{"compound": "calcite-type InBO3", "system": "neutral V_B defect, B-rich", "method": "r2SCAN", "E_form [eV]": 10.3}
{"compound": "YbAu3", "space_group": "Pmmn", "method": "r2SCAN+rVV10", "remark": "the magnetic order is undecided", "maximum atomic magnetic moment μ_max [μB]": 0.34, "μ_0M [T]": 0.00, "magnitude of the spin polarization at the Fermi level [%]": 0.00, "energy of the lowest non-ferromagnetic order relative to the ferromagnetic state [meV per magnetic atom]": -1}
{"compound": "Bi4 O7", "space_group": "P-1", "method": "r2SCAN", "mass density [g/cc]": 9.14, "energy relative to competing phases [meV per atom]": -14, "cohesion energy [eV/atom]": 3.80}
{"compound": "Cu1 Ga1 Mg2 Se4", "space_group": "I-42m", "method": "DD-RSH-CAM with spin-orbit coupling", "calculated band-gap energy [eV]": 3.0}
{"compound": "Ag1 Ho1 S2", "space_group": "P3m1", "method": "HSE06", "remark": "4f levels left out", "calculated direct band gap [eV]": 3.25}
{"compound": "Zr2Fe3Si", "space_group": "P63/mmc", "system": "(10-12) surface, slab: large", "method": "learned potential, on a structure that it relaxed and DFT didn't", "adsorption energy of COOH predicted by a machine-learned interatomic potential on its own optimized structure, with no DFT optimization [eV]": -2.10, "adsorption energy of HCOO predicted by a machine-learned interatomic potential on its own optimized structure, with no DFT optimization [eV]": -3.57, "E_ads(COOH) − E_ads(HCOO) (MLIP energies, MLIP-relaxed geometry, no DFT relaxation) [eV]": 1.467}
{"compound": "Bi1 Cu1 O1 Se1", "space_group": "P4/nmm", "method": "r2SCAN+rVV10", "cell volume per atom [Å³ per atom]": 17}
{"compound": "Co5 Fe2 Ti1", "space_group": "Pbam", "method": "r2SCAN", "mass density [g/cc]": 8.05, "energy relative to competing phases [meV per atom]": 80, "cohesion energy [eV/atom]": 4.84, "electronic DOS g(E_F) [per eV per atom]": 0.51}
{"compound": "C3 Nb2 V2", "space_group": "C2/m", "system": "N_i defect", "method": "r2SCAN", "interstitial nitrogen binding energy [eV]": 0.71, "effective volume of one added nitrogen atom [Å3]": 2.6, "N-induced change in net cell magnetic moment (one atom added) [μB]": 0.00}
{"compound": "Sc2 Se3", "space_group": "Fddd", "method": "r2SCAN+rVV10", "net magnetization [μ_B/atom]": 0.0}
{"compound": "Ba2 O6 Sn1 Zr1", "space_group": "Fm-3m", "method": "derived from HSE06, and from the study of self-trapping (r2SCAN, with the carrier's self-interaction removed), with any spin-orbit correction", "calculated E_g (incl. any SOC shift) − small electron polaron level depth [eV]": 4.05}
{"compound": "Co1 Er6 Te2", "space_group": "Amm2", "method": "r2SCAN+rVV10", "remark": "4f moments left out; the magnetic order is undecided", "net magnetization [μ_B/atom]": 0.0}
{"compound": "perovskite NaSbO3", "system": "(001) surface plane", "method": "r2SCAN", "γ_surf [J m-2]": 1.4}
{"compound": "As24 Co23 Mo1 Rh24", "space_group": "Pm", "method": "r2SCAN", "shear modulus of elasticity [GPa]": 56, "modulus of elasticity [GPa]": 154}
{"compound": "As1 V1", "space_group": "Cmcm", "method": "r2SCAN", "mass density [g/cc]": 6.39, "energy relative to competing phases [meV per atom]": -90, "cohesion energy [eV/atom]": 4.42, "electronic DOS g(E_F) [per eV per atom]": 0.29, "experiment": "As1 V1 (Pnma): density = 6.28 g/cm³"}
{"compound": "Ba1 Cu1 La1 Se3", "space_group": "Pnma", "method": "r2SCAN+rVV10", "mass density [g/cc]": 5.79, "energy relative to competing phases [meV per atom]": -43, "cohesion energy [eV/atom]": 4.99}